Calculations on the (0001) surface of Li2MnO2 (P-3m1) (10.5 Å film) with PW91 (remark: doubtful: it includes the strain energy of another functional's geometry) yield an E_surf of 0.5 J/m².
Calculations on a (010) slab of orthorhombic PtPdSi2 (Pmc21) (film 18.0 angstroms in thickness) with GGA-PBEsol yield an E_surf of 2.2 J/m².
Calculations on a (100) slab of orthorhombic ZrCoH3 (zirconium cobalt hydride) (Cmcm) (film 7.1 angstroms in thickness) with MACE-MPA-0 (machine-learned potential) yield an E_surf of 1.6 J/m².
With GGA-PBE, we obtain for a (010) slab of H-lanthanum borate (P21/m) (film 5.1 angstroms in thickness) an E_surf of 0.9 J/m².
Calculations on a (11-20) slab of trigonal PbSi5 (P3m1) (film 8.0 angstroms in thickness) with PET-OMAD-S (machine-learned potential) yield an E_surf of 1.0 J/m².
Calculations on a (10-11) slab of hexagonal ZrCo6Ge6 (P6/mmm) (film 3.8 angstroms in thickness) with SevenNet-l3i5 (machine-learned potential) yield an E_surf of 1.2 J/m².
With SevenNet-l3i5 (machine-learned potential), we obtain for a (11-20) slab of hexagonal W2MoN3 (P-6m2) (film 5.7 angstroms in thickness) an E_surf of 1.6 J/m².
With MACE-MPA-0 (machine-learned potential), we obtain for a (110) slab of zinc-blende indium(III) phosphide (F-43m) (film 22.8 angstroms in thickness) an E_surf of 0.6 J/m². In the lab, it shows a surface energy of 0.86 J/m² ((110) face, fracture surface energy).
With GGA-PBEsol, we obtain for a (11-20) slab of trigonal TiMoN (P3m1) (film 7.5 angstroms in thickness) an E_surf of 2.9 J/m².
With revPBE, we obtain for a (001) slab of rutile-type molybdenum dioxide (film 4.0 angstroms in thickness) (remark: doubtful: it includes the strain energy of another functional's geometry) an E_surf of 1.2 J/m².
Calculations on a (010) slab of orthorhombic AuCuSb (Pmm2) (film 6.3 angstroms in thickness) with GGA-PBEsol yield an E_surf of 0.8 J/m².
Calculations on a (10-10) slab of hexagonal CoCu (P63/mmc) (film 6.4 angstroms in thickness) with RPBE (remark: doubtful: it includes the strain energy of another functional's geometry) yield an E_surf of 1.9 J/m².
Calculations on the (0001) surface of LiIn2 (P-3m1) (14.4 Å film) with PET-OMat-S (machine-learned potential) yield an E_surf of 0.6 J/m².
Calculations on a (001) slab of cubic CsO4Cl (film 8.1 angstroms in thickness) with LDA (remark: doubtful: it includes the strain energy of another functional's geometry) yield an E_surf of 0.1 J/m².
With GGA-PBEsol, we obtain for a (11-20) slab of rhombohedral Al2NP (R3m) (film 3.4 angstroms in thickness) (remark: doubtful: it includes the strain energy of another functional's geometry) an E_surf of 0.6 J/m².
With PET-OMat-S (machine-learned potential), we obtain for the (11-20) surface of B82-Zr2Al (P63/mmc) (7.3 Å film) an E_surf of 1.6 J/m².